DFT results

With DFT (r2SCAN), we obtain for the (010) face of manganese bismuth oxide (MnBiO4) in Cmmm (t_film = 6.7 Å) a surface energy σ of 0.8 J/m2.
Calculations on the (0001) face of TaSn2 intermetallic in P6222 (t_film = 12.3 Å) with DFT-LDA (remark: doubtful: it includes the strain energy of another functional's geometry) yield a surface energy σ of 1.5 J/m2.
With DFT (PBEsol), we obtain for the (110) surface of Mg5Pd4Sn in P4/mmm (8.8 Å film) a surface energy σ of 1.1 J/m2.
With PET-OMat-S (machine-learned potential), we obtain for the (010) surface of Ti5WGe2Si2 in Cmmm (4.4 Å film) a surface energy σ of 1.2 J/m2.
With MACE-MPA-0 (machine-learned potential), we obtain for the (100) face of zinc phosphide (ZnP2) in Pna21 (t_film = 18.4 Å) a surface energy σ of 0.6 J/m2.
With DFT (PBEsol), we obtain for the (010) face of thallium gallium oxide (TlGaO2) in Ima2 (t_film = 12.0 Å) a surface energy σ of 0.8 J/m2.
With SevenNet-0 (machine-learned potential), we obtain for the (10-10) face of ErCuPb intermetallic in P63mc (t_film = 3.9 Å) a surface energy σ of 1.0 J/m2.
With DFT (r2SCAN), we obtain for ZnMg2S2Se(110) surface in Cmc21 (t_film = 6.0 Å) a surface energy σ of 0.5 J/m2.
With WC, we obtain for Sr(111) surface in Im-3m (t_film = 5.4 Å) a surface energy σ of 0.6 J/m2.
Calculations on the (100) face of calcium nickel gallium carbide (Ca2Ni2GaC) in Immm (t_film = 4.0 Å) with MACE-MPA-0 (machine-learned potential) yield a surface energy σ of 1.0 J/m2.
Calculations on the (001) face of zirconium tin oxide (ZrSnO4) in C2/c (t_film = 3.8 Å) with DFT (r2SCAN) yield a surface energy σ of 1.0 J/m2.
Calculations on AlInBSb3(010) surface in Imm2 (t_film = 4.2 Å) with hybrid DFT (HSE06) (remark: doubtful: it includes the strain energy of another functional's geometry) yield a surface energy σ of 0.4 J/m2.
With PET-OMAD-S (machine-learned potential), we obtain for Y2C electride(11-20) surface (t_film = 7.1 Å) a surface energy σ of 1.1 J/m2.
With HSE12, we obtain for NaO2Cl(100) surface in C2/c (t_film = 8.7 Å) (remark: doubtful: it includes the strain energy of another functional's geometry) a surface energy σ of 0.2 J/m2.
With DFT (r2SCAN), we obtain for the (10-11) surface of V4C3 in R-3m (12.5 Å film) a surface energy σ of 3.6 J/m2.
Calculations on the (100) surface of Ta4AlGe in I422 (9.4 Å film) with PET-OMAD-S (machine-learned potential) yield a surface energy σ of 2.7 J/m2.
With DFT (r2SCAN), we obtain for the (110) surface of Ru4Ni in Immm (8.6 Å film) a surface energy σ of 2.6 J/m2.
With DFT (PBEsol), we obtain for the (001) face of Hf2Ir intermetallic in I4/mmm (t_film = 15.6 Å) a surface energy σ of 2.2 J/m2.
With DFT (r2SCAN), we obtain for the (100) face of MgRu2Sn2 intermetallic in P4/mbm (t_film = 11.2 Å) a surface energy σ of 1.8 J/m2.
Calculations on the (010) surface of BaPdIn in C2/m (7.1 Å film) with r2SCAN+SOC (remark: doubtful: it includes the strain energy of another functional's geometry) yield a surface energy σ of 0.8 J/m2.
Calculations on α-VSr2O4(100) surface (t_film = 7.6 Å) with DFT (PBEsol) (remark: doubtful) yield a surface energy σ of 1.1 J/m2.
Calculations on B1 PuTe(110) surface (t_film = 6.5 Å) with PBEsol+SOC yield a surface energy σ of 1.0 J/m2.
Calculations on the (0001) surface of Ca3Mg4 in P63/m (5.4 Å film) with MEAM (force field) yield a surface energy σ of 0.4 J/m2.
Calculations on the (110) face of TaNbCrRu intermetallic in P4mm (t_film = 8.7 Å) with MACE-MPA-0 (machine-learned potential) yield a surface energy σ of 2.2 J/m2.